{"formula": "Hf4C2TeSe", "sg": "P-6m2, #187", "xc": "r2SCAN+rVV10", "DOS near E_F (about ±0.2 eV) [states/eV per atom]": 0.180}
{"formula": "BaCr2O5", "sg": "Pmmn, #59", "case": "ε_[001] = +4.5%, uniaxial", "xc": "GGA-PBEsol", "average volume per atom [Å³ per atom]": 14.1}